Calculated properties

According to r²SCAN, BaPtCu4 (P-6m2) has a bulk resistivity at room temperature of 20.5 micro-ohm cm. At the r²SCAN level, TaPd2Ga (P4/mmm, no. 123) shows a bulk resistivity at room temperature of 17.6 micro-ohm cm. According to PBEsol, Ba4ZnIn (P4/mmm, no. 123) has a bulk resistivity at room temperature of 51.1 micro-ohm cm. At the PBEsol level, MgNb2B6 (P6/mmm, no. 191) shows a bulk resistivity at room temperature of 11.6 micro-ohm cm. According to PBEsol, ZrNbAlC (P-6m2, no. 187) has a bulk resistivity at room temperature of 37.1 micro-ohm cm. At the PBEsol level, Ti5Sn (Cmmm, no. 65) shows a bulk resistivity at room temperature of 81.3 micro-ohm cm. According to r²SCAN, TiMoInC (P-6m2, no. 187) has a bulk resistivity at room temperature of 41.7 micro-ohm cm. According to r²SCAN, BaPtGa (P-6m2, no. 187) has a bulk resistivity at room temperature of 42.9 micro-ohm cm. According to PBEsol, Rh2IrAl3 (P4/mmm, no. 123) has a bulk resistivity at room temperature of 5.0 micro-ohm cm. According to r²SCAN, BaScPd2Ga2 (P-3m1, no. 164) has a bulk resistivity at room temperature of 48.4 micro-ohm cm. At the r²SCAN level, Hf4AsN2S (P-6m2) (on the lattice of Hf4AuN2S) shows a bulk resistivity at room temperature of 44.9 micro-ohm cm. According to PBEsol, ZrAuZn2 (F-43m, no. 216) has a bulk resistivity at room temperature of 37.1 micro-ohm cm. According to PBEsol, Nb2AuC (R-3m, no. 166) has a bulk resistivity at room temperature of 23.1 micro-ohm cm. In the lab, unstrained Lu (hexagonal, P63/mmc) shows a resistivity of 58.2 μΩ cm (290 to 300 K). At the r²SCAN level, lutetium (Lu) (P6_3/mmc, no. 194) (ε_biax = +2% in the (11-20) plane) shows a bulk resistivity at room temperature of 57.5 micro-ohm cm. According to PBEsol, BaLa2Se3 (P-3m1, no. 164) has a bulk resistivity at room temperature of 31.5 micro-ohm cm. According to PBEsol, Pd5InAs (P4/mmm, no. 123) has a bulk resistivity at room temperature of 11.5 micro-ohm cm. At the r²SCAN level, ZrTi2Ga4 (I4/mmm, no. 139) shows a bulk resistivity at room temperature of 35.0 micro-ohm cm. At the r²SCAN level, ZrV2N3 (R32, no. 155) shows a bulk resistivity at room temperature of 120.2 micro-ohm cm. At the r²SCAN level, Ir7In (Fm-3m) shows a bulk resistivity at room temperature of 8.9 micro-ohm cm. According to PBEsol, LaPt4Ag (F-43m) has a bulk resistivity at room temperature of 37.3 micro-ohm cm. According to PBEsol, TiV2Au (F-43m, no. 216) has a bulk resistivity at room temperature of 45.5 micro-ohm cm. At the PBEsol level, MgPd5Se (P4/mmm, no. 123) (lattice fixed to that of MgPd5Te) shows a bulk resistivity at room temperature of 26.5 micro-ohm cm. At the PBEsol level, Ba2NiCu (R3m, no. 160) shows a bulk resistivity at room temperature of 49.8 micro-ohm cm. At the PBEsol level, TiW2C2 (Immm, no. 71) shows a bulk resistivity at room temperature of 18.9 micro-ohm cm. At the PBEsol level, V3SnC2 (P6_3/mmc, no. 194) shows a bulk resistivity at room temperature of 33.7 micro-ohm cm. According to r²SCAN, Ta2MoSi6 (C222, no. 21) has a bulk resistivity at room temperature of 43.7 micro-ohm cm. According to PBEsol, CdAgCu (I4mm) has a bulk resistivity at room temperature of 4.6 micro-ohm cm. At the PBEsol level, TiSiTa2C4 (P2/m, no. 10) (lattice fixed to that of TiAlTa2C4) shows a bulk resistivity at room temperature of 22.6 micro-ohm cm. According to r²SCAN, LaIrAl5 (P4/mmm, no. 123) has a bulk resistivity at room temperature of 14.0 micro-ohm cm. According to PBEsol, TiVW (P3m1, no. 156) has a bulk resistivity at room temperature of 27.1 micro-ohm cm. According to PBEsol, AgCuAl2 (I4/mmm, no. 139) (lattice fixed to that of AgCuZn2) has a bulk resistivity at room temperature of 7.9 micro-ohm cm. According to r²SCAN, ScRhCu2 (P4/mmm) has a bulk resistivity at room temperature of 11.1 micro-ohm cm.